Calculations on O₃ on an amorphous Al₂O₃ film surface with [OH] = 7.2 nm⁻² (adsorbed without dissociation, 0.90/nm²) with HSE06-D3//r2SCAN+rVV10 (remark: not checked against measurements; one small patch, and a learned potential made the glass; the surface is metastable, as it has a lower form) yield an adsorption energy (negative if bound) of -0.34 eV.
With ωB97M-V//r2SCAN+rVV10, we obtain for NH₃ on the bare InAs(110) surface (adsorbed without dissociation, 0.64/nm²) (remark: the same calculation in r2SCAN+rVV10 missed its lab check) an adsorption energy (negative if bound) of -1.17 eV.
Calculations on an H atom (neighbours Zn at 1.75 Å (which has 4 O), In at 2.23 Å (5 O); nearest O at 2.20 and 2.45 Å) with the most spin in its sphere at interstitial H (charge 0; as H on metal; nearest metals Zn at 1.7 Å, In at 2.2 Å, In at 2.8 Å, In at 3.0 Å and Ga at 3.2 Å) in amorphous multicomponent oxide with In, Ga and Zn cations in a mole ratio of 10:1:1 with HSE06 on r2SCAN geometries (remark: a learned potential made the glass; the structure isn't a minimum in HSE06; this form is never the stable one in HSE06) yield an isotropic ¹H hyperfine coupling of 885 MHz, a principal ¹H hyperfine value (smallest in size) of 882 MHz, a principal ¹H hyperfine value (middle in size) of 883 MHz and a principal ¹H hyperfine value (largest in size) of 889 MHz.
With rev-vdW-DF2, we obtain for Mo(NH)(OH)* dissociation to Mo(NH)* + OH* on β-Mo₂N(001) (Mo/N termination) (remark: the program warned about an electronic state) a Mo-O distance in the transition state (breaking bond) of 3.10 Å, a magnitude of the transition state's imaginary frequency (rigid slab) of 147 cm-1, a net Bader charge on the adsorbate in the transition state of -0.89 e and a zero-point correction to the forward barrier of -0.04 eV.
Calculations on a Ga dangling-bond centre with two As and one O neighbours near the interface of Al₂O₃ and cation-terminated In₀.₅Ga₀.₅As(001) (0.5 Å into the In0.5Ga0.5As from interface 1, the upper cation-terminated (001) face of In0.5Ga0.5As against Al2O3, total charge 0, reaction: Ga-H → bare Ga + H in a nearby bond) with HSE06 + transition-state theory with a kT/h prefactor (remark: one path at one site in one model; the bonds that change differ from those named; the products have a lower arrangement; not checked against measurements) yield a log10 of the zero-point-corrected reverse rate per second (at 125 °C) of 7.7 and a log10 of the zero-point-corrected reverse rate per second (at 400 °C) of 10.1.
Calculations on the gas-phase dissociative ionization e⁻ + Sn(O)Me → SnMe⁺ + O + 2 e⁻ with B2GP-PLYP-D3(BJ)//ωB97X-D3(BJ) (remark: not checked against measurements) yield a thermochemical threshold energy at 0 K of 10.21 eV.
With rev-vdW-DF2, we obtain for CH₃CH₂C(O)CHCCHCHCH* + O* -> CH₃CHC(O)CHCCHCHCH* + OH* on Ru (0001) (remark: not checked against measurements) a reaction energy (each species adsorbed separately) of 0.14 eV.
Calculations on an O atom (bonded to 2 Si and Ti of the surface) of reacted NO (split into N (on Si and Ti) and O (on Si and Ti)) on pristine C54 TiSi₂(001) (surface coverage 0.64 nm⁻²) with PBEsol ΔSCF on r2SCAN+rVV10 geometries (remark: its lab check passed, but had no case like this; the thin slab distorts; the surface is metastable, as it has a lower form; other products may be lower) yield a core-level O 1s binding energy (from the Fermi level, calibrated to one measured line) of 531.57 eV.
With r2SCAN+rVV10, we obtain for single Mo atom on freestanding graphene containing a C monovacancy at 6% biaxial tension (activated state for permeation through the membrane) a distance from the sheet's mid-plane of 0.00 Å, a Bader charge of Mo of 1.25 e, a Hirshfeld moment of Mo of 1.92 μB, a net spin moment of 2 μB, a shortest Mo-C distance of 1.88 Å and a deformation energy of the sheet of 0.67 eV.
Calculations on slip by 1/2[1-10] on the (111) plane in Al₃Sc (scandium trialuminide) (space group No. 221) (cut at d = 2.29 Å, normal strain ε_⊥ = −3% (tension positive), with the work term of the constant normal stress included) with DFT (r2SCAN) yield a slip vector length of 2.890 Å.
With RPBE//r2SCAN+rVV10, we obtain for the reaction O-ZnEt* + O → O-Zn(CH2CH2)* + OH (hydrogen abstraction by a radical; following O-H* + ZnEt2 → O-ZnEt* + C2H6; the grafted Zn is bonded to one O and one OH of the surface) on hydroxylated wurtzite ZnO(0001) with 5.6×10¹⁴ cm⁻² bridging OH groups (1.08 nm² surface cell) (remark: not checked against measurements; charge probably enters the slab's conduction band, so it's sensitive to the k-mesh and method; the polar slab has an unscreened field) a reaction energy (from the separated reactants to the separated products) of -0.83 eV and a reaction energy (from the separated reactants to the separated products, at the best site found) of -0.88 eV.
With r2SCAN+rVV10 on rescaled PBEsol geometries, we obtain for the close-packed step edges (alternating A/B) on the (0001) face of Co (cobalt) (space group No. 194) (vicinal (01-14), 4.2 Å terraces, step height 1 ML, no reconstruction, avg. of 2 alternating steps) (remark: such dipoles came out smaller than the few measured ones) a step dipole moment per period (positive if it lowers the work function) of 0.171 D.